DFT results

- Tl2PbOsO6 in R-3: r²SCAN magnitude of CQ(Os) 31.8 MHz, highest NQR transition frequency for Os 15.9 MHz
- Sc2AuAl3 in R-3m: r²SCAN EFG Vzz (Au) 7.16 ×10²¹ V/m², EFG asymmetry parameter η at the Au site 0.00